First-principles data

formula, space group, system, functional, isotropic ¹⁷O hyperfine constant A_iso [MHz], A_dip(¹⁷O) (A∥ = A_iso + 2A_dip) [MHz], quadrupolar coupling constant χ of oxygen-17 [MHz], η, Voronoi spin population of the atom [electrons], site-projected net spin of s character (PAW sphere) [electrons]
alpha-Al2O3, R-3c, "Ga on Al's site next to interstitial Cu, charge +2, spin 1/2, about C1 symmetry, nucleus: O with 1 Cu at 1.90 Å, 3 Al at 1.90 to 2.09 Å and 1 Ga at 2.17 Å, 1.9 Å from the atom with the most spin", hybrid DFT (HSE06), -38.4, -17.2, 2.61, 0.79, 0.091, 0.005